{"compound": "Si(111) with one H on each top Si atom", "system": "etch step (*Si)2SiCl2 → the surface without it + SiCl2(g) (SiCl2 leaving; once the site has reacted with 1 HCl), 1.15 nm^2 surface supercell", "method": "HSE06-D3(BJ)//r2SCAN+rVV10", "remark": "r2SCAN+rVV10 missed its lab check on barriers; the saddle may be that of another motion", "activation barrier [eV]": 2.88, "reverse barrier (from the adsorbed products) [eV]": 0.13, "overall barrier (largest rise from any state to a later one, desorption included) [eV]": 3.39}
{"compound": "amorphous SiO2 with 4.1 OH per nm²", "system": "etch step (*O)SiF3 + HF(g) + H2O(g) → *OH + H2O(g) + SiF4(g) (HF breaking the last Si-O back bond, with H2O as the proton's relay; once the site has reacted with 1 HF), at a site where one Si atom starts bonded to F at 1.56, F at 1.57, F at 1.57, O at 1.59 Å, 1.45 nm² cell", "method": "ωB97M-V//r2SCAN+rVV10 with a CCSD(T) cluster correction", "remark": "r2SCAN+rVV10 missed its lab check on barriers; a barrierless path may exist; one patch of a glass that a learned potential made; one site of one small amorphous model; the surface is metastable, as it has a lower form", "activation barrier (from the adsorbed state) [eV]": 0.53, "transition-state energy (relative to the separated reactants) [eV]": -0.62, "reverse barrier (from an intermediate) [eV]": 0.28, "overall barrier (largest rise from any state to a later one, desorption included) [eV]": 1.07}